Computed values

bare θ-TaN(0001), ending in Ta, Mo atom (in ClMo; bonded to Cl, and to 3 Ta of the surface) of reacted MoO2Cl2 (split into ClMo (on Ta), 2 × O (on Ta) and Cl (on Ta)), coverage = 1.12/nm2 by RPBE ΔSCF on r2SCAN+rVV10 geometries (remark: not checked against measurements; the surface is metastable, as it has a lower form; other products may be lower; less sure for a transition metal in a compound) → E_B(Mo 3d5/2) + Φ(adsorbate-free surface) − E_B(Mo 3d5/2, Mo bonded to 2 O and 2 Cl in MoO2Cl2 gas) -7.21 eV
monoclinic HfO2(-111) hydroxylated to 2.3 bridged and 2.3 terminal OH groups/nm², Mo atom (in MoO2; bonded to 2 O, and to 3 O of the surface) of the adsorbed product of the step O-H* + O-MoO2Cl* → (O)2MoO2* + HCl (earlier: MoO2Cl2 binds at O-H and loses Cl as HCl), coverage = 0.76/nm2 by r2SCAN ΔSCF on r2SCAN+rVV10 geometries (remark: not checked against measurements; the product may have lower forms; less sure for a transition metal in a compound) → Mo 3d5/2 core-level shift (CLS) referenced to Mo with 2 O and 2 Cl neighbors in the free MoO2Cl2 molecule -2.61 eV, initial-state term of the Mo 3d5/2 BE shift against Mo with bonds to 2 O and 2 Cl in MoO2Cl2 vapour -1.20 eV, screening part of the molybdenum 3d5/2 core-level shift measured from Mo with 2 O and 2 Cl bonded neighbours in MoO2Cl2 vapour -1.41 eV